Simulation summary

compound; space group; system; theory; remark; result; measured
silica (SiO₂); P2₁; (1 0 0) face, 13.1 Å film; PBEsol; -; electron affinity (EA) 4.8 eV; SiO2 (amorphous): electron affinity = 0.9 eV (298 K)
zinc blende aluminum nitride; -; (1 1 0) face, 4.7 Å film; r2SCAN; -; "nearest-neighbor distance averaged over all atoms 1.816 Å; slab thickness d between the centres of the outermost atoms 3.074 Å; shortest nearest-neighbor distance 1.783 Å"; -
copper germanium telluride (Cu₂GeTe₃); Imm2; -; rev-vdW-DF2; -; D(E) averaged from about 0.2 eV below to about 0.2 eV above EF 0.177 states/eV per atom; -
RuSeTe; Pmn21; (100) surface, 3.9 Å film; PBE; -; E_vac − EF 4.8 eV; -
NaScSi₂O₆; C2/c; (0 0 1) face, 10.3 Å film; LDA; doubtful: it includes the strain energy of another functional's geometry; surface energy per unit area 1.6 J/m2; -
SnBiSbTe₄; R3m; two-dimensional (2D) nanosheet, 1 layer; rev-vdW-DF2; -; theoretical direct gap Eg,dir 0.856 eV; -
TaNbC; P3m1; -; PBEsol; -; "elastic stiffness coefficient c33 483.6 GPa; elastic stiffness coefficient c44 106.7 GPa; ν_VRH 0.284"; -
TaNbCN; Pmm2; (0 1 0) face, 11.0 Å film; r2SCAN; -; D(E) averaged from about 0.2 eV below to about 0.2 eV above EF 0.355 states/eV per atom; -
lutetium monosulfide (LuS); -; (001)-oriented film, about 11 Å thick, with Y for the outermost Lu; PBEsol; -; "nearest-neighbor distance averaged over all atoms 2.670 Å; separation of the outermost nuclei along the surface normal 8.523 Å; substituent–host nearest-neighbor distance in the film 2.664 Å"; -
AgCu; -; (001) film, about 9 Å thick; PBEsol; -; "cell length a 2.784 Å; length of lattice vector b 9.389 Å; nearest-neighbor distance averaged over all atoms 2.556 Å; separation of the outermost nuclei along the surface normal 7.004 Å"; -
Ba₂HfNbO₆; P4/mmm; neutral point defect Oᵢ, 30-atom cell; PBEsol; -; largest displacement magnitude among host-lattice atoms 1.088 Å; -
Cu2NI; C2; (100) surface, 9.3 Å film; RPBE; -; surface energy per unit area 0.1 J/m2; -